When one impact of a neutral 25 eV Ar atom on initially bare TiN(100), after 5.6 exchanges per nm² of N for O (incident along the normal, aimed at a point 0.1 Å from the highest Ti atom, on a line that passes 0.10 Å from Ti 0.2 Å below the top and 1.94 Å from N at the top, slab at 0 K, at the moment of the greatest force on the projectile) is calculated with RPBE on r²SCAN geometries (remark: not checked against measurements; one trajectory, not a mean), the potential energy (relative to the slab at rest and the projectile far away) is 16.06 eV.
When one impact of a neutral 25 eV Ar atom on amorphous HfO2 with 6.7 OH per nm² (incident along the normal, on a line that passes 1.81 Å from H 0.8 Å below the top and 1.95 Å from O 1.2 Å below the top, slab at 0 K, at the moment of the greatest force on the projectile) is calculated with RPBE on r²SCAN geometries (remark: not checked against measurements; one trajectory, not a mean; a learned potential made the glass), the potential energy (relative to the slab at rest and the projectile far away) is 14.08 eV.